DFT results

With MACE-MPA-0 (machine-learned potential), we obtain for the Pd-Co-Ni compound PdCoNi (space group P-6m2, no. 187) an average volume per atom of 12.8 Å3/atom.